According to HSE06, pyrochlore Sc$_{2}$Ge$_{2}$O$_{7}$ has a calculated band gap of 5.63 eV.